Crystal & Space group & Case & Theory & Remark & Result \\
\hline
SiO$_2$ film on (11$\bar{2}$0)-oriented 4H-SiC & - & C atom (bonded to 3 Si at 1.78 to 1.79 Å; 2.1 Å from the defect's centre; 3.5 Å into the 4H-SiC from the interface) at a Si vacancy (charge -3; spin moment 1 μB; 5.3 Å into the 4H-SiC from the interface) in a stack & PBEsol ΔSCF on HSE06 geometries & atoms' shifts narrowly missed their lab check; one small model of the interface & C 1s ΔBE (initial-state part, ref. mean BE inside 4H-SiC without the defect) -2.49 eV; C 1s CLS, final-state part (ref. mean line inside defect-free 4H-SiC) -0.25 eV \\
ferroelectric orthorhombic HfO$_2$ & - & La-on-Hf substitution neighboring a C-on-O substitution ($\mathrm{La_{Hf}}$–$\mathrm{C_{O}}$), charge 0, spin 1/2, on the O site with 4 Hf at a mean 2.18 Å, about C1 symmetry, nucleus: O with 3 Hf at 2.01 to 2.22 Å, 2.81 Å from the atom with the most spin & HSE06 hybrid DFT & the electron may be partly the host's own & ¹⁷O A-tensor eigenvalue of smallest magnitude -3.90 MHz; intermediate-magnitude principal value of the ¹⁷O hyperfine tensor -4.10 MHz; ¹⁷O HFC principal value A$_{ii}$ (greatest in magnitude) -15.3 MHz; core contribution to the ¹⁷O Fermi contact term 2.87 MHz \\
one Pb atom adsorbed on the (111) face of TiN terminated by NH in place of every atom of the next N plane & - & - & r2SCAN+rVV10 & an idealized termination & shortest distance to an N atom at the most stable adsorption site 2.27 angstrom; height h at the preferred adsorption site, above the top atom of the clean surface 0.63 angstrom; Bader partial charge at the energetically preferred site 1.05 e; adatom spin moment magnitude (Hirshfeld) at the preferred adsorption site 0.00 μB \\
fluorinated α-Al2O3(0001), with 10.2 F per nm² & - & reaction Al* + 3 F* + 2 NH3(g) → Al vacancy + AlF(NH2)2(g) + 2 HF(g) at a top Al atom (originally bonded to 3 F and 3 O), in a rebuilt form of the surface, 1.37 nm² cell & r2SCAN+rVV10 & this method missed its lab check on which materials etch; the surface has many rebuilt forms, and lower ones may exist & overall reaction energy per removed atom 6.69 eV \\
gaseous Mo(OH) & - & name: hydroxomolybdenum & binary-encounter-Bethe (BEB) theory on G0W0 levels//ωB97X-D3(BJ) & not checked against measurements & total ionization cross section at an incident electron energy of 8 eV 0.0754 Å²; total ionization cross section at an incident electron energy of 10 eV 0.860 Å²; total ionization cross section at an incident electron energy of 12 eV 1.79 Å²; total ionization cross section at an incident electron energy of 15 eV 3.24 Å²; total ionization cross section at an incident electron energy of 20 eV 5.14 Å²; total ionization cross section at an incident electron energy of 30 eV 7.28 Å² \\
Al substituting for Cu at the coincidence interface of Al-terminated θ-CuAl2(001) with N-terminated WC-type TaN(0001) & - & one antisite atom per 1.08 nm², matched at 3:15 surface cells, rotated by 15°, TaN strained by 0.1% and -3.7% & RPBE & not checked against measurements; an idealized interface, with no sites tried inside the TaN & minimum segregation energy over all sites, relative to a substitutional site in bulk CuAl$_2$ (negative if bound) -0.59 eV \\
amorphous indium-zinc oxide (5:1 In:Zn) & - & Zn atom (bonded to 3 O; to 4 O without the defect; 3.85 Å from the defect) at an O vacancy (charge +2; the missing O was bonded to 2 In and 2 Zn; nearest metals Zn at 2.3 Å, In at 2.4 Å, In at 2.4 Å, Zn at 2.7 Å and In at 3.8 Å) & r2SCAN meta-GGA & such values missed their lab check; a learned potential made the glass & zinc-67 quadrupolar coupling C_Q 56.1 MHz; asymmetry η$_Q$ of the quadrupole coupling tensor 0.07 \\
Pca2₁ Hf$_{0.5}$Zr$_{0.5}$O$_2$ with 3.12% Sr on cation sites, compensated by vacancies on 1.56% of O sites & - & (001) film at -1% biaxial strain, one quasi-random Zr16Hf15SrO63 cell, uniform polarization reversal with the polar and spacer layers swapping roles & HSE06 on r2SCAN+rVV10 geometries & not checked against measurements & polarisation switching barrier 58.1 meV per formula unit \\
bare Al(111) & - & band of the Mo-F stretch of F bonded to Al and Mo (the 3rd highest in wavenumber of 3 such; one mode per cell) at the reacting site after the step MoF6 → MoF5* + F*, 1.1 nm² cell & r2SCAN+rVV10 & such values missed their lab check in r2SCAN+rVV10; the product may have lower forms & harmonic vibrational frequency 316 cm-1 \\
the reaction Ir(EtCp)(chd)* → Ir(EtCp)* + chd* on Ir(111) precovered with 5.6 CO per nm² & - & 1.61 nm² cell, chd: 1,3-cyclohexadiene & r2SCAN+rVV10//rev-vdW-DF2 & the same calculation in rev-vdW-DF2 missed its lab check on clean surfaces' barriers; the barrier may be too high, as the path starts above the reactants' lowest state; the clean surface's value is doubtful; DFT didn't follow the whole path & change in apparent activation energy relative to the clean surface, both measured from the gas phase 0.89 eV \\
ordered Hf$_{0.5}$Zr$_{0.5}$O$_2$ & #7 & H at an interstitial site neighboring an Al-on-Hf substitution ($\mathrm{H_{i}}$–$\mathrm{Al_{Hf}}$), polar orthorhombic phase, Hf and Zr in alternate (001) planes, charge +1, spin 1/2, about C1 symmetry, nucleus: O with 2 Hf at 2.06 to 2.13 Å and 1 Zr at 2.19 Å, 2.59 Å from the atom with the most spin & r2SCAN on HSE06 geometries & a lower, rearranged state exists & e²qQ/h for ¹⁷O 0.86 MHz; ∫(ρ↑ − ρ↓) dV over the atom's Voronoi cell 0.112 electrons \\
4H-SiC & - & Ag at an interstitial site ($\mathrm{Ag_{i}}$), 4H polytype, charge 0, spin 1/2, about Cs symmetry, nucleus: C with 3 Si at 1.77 to 1.85 Å and 1 Ag at 2.00 Å, 3.34 Å from the atom with the most spin & HSE06 hybrid DFT & this charge is never the stable one & ¹³C isotropic hyperfine parameter a$_{iso}$ 6.85 MHz; anisotropic ¹³C HFC A$_{aniso}$ (A∥ = A$_{iso}$ + 2A_aniso) 5.90 MHz; ∫(ρ↑ − ρ↓) dV over the atom's Voronoi cell 0.054 electrons; spin-up minus spin-down s occupation in the atom's PAW sphere 0.002 electrons; net p-electron spin within the atom's projector augmented-wave sphere 0.032 electrons \\